{"formula": "La5PtZn4", "sg": "#123", "xc": "r²SCAN", "distance between the nearest lanthanum and platinum atoms [Å]": 3.16, "distance between the nearest lanthanum and zinc atoms [Å]": 3.21}